According to r²SCAN with a full core hole, an O atom (neighbours In at 2.14 Å (which has 5 O), In at 2.16 Å (5 O), In at 2.18 Å (5 O), Zn at 2.29 Å (4 O)) in low-density a-InGaZnO<sub>4</sub> (ρ = 4.75 g/cm³) (defect-free, quenched sample 3, rearranged to a lower-energy structure, broadened by 1 eV, energy axis aligned to the experimental ZnO peak) (remark: such values missed their lab check; a learned potential made the glass) has an onset of the O K-edge absorption (where the cross-section reaches 0.25 Mb) of 531.62 eV, a centroid of the O K-edge absorption (over 528 to 548 eV) of 537.93 eV, a peak energy of the O K-edge absorption (1st of 3 peaks) of 533.0 eV, a peak energy of the O K-edge absorption (2nd of 3 peaks) of 538.8 eV and a peak energy of the O K-edge absorption (3rd of 3 peaks) of 541.7 eV.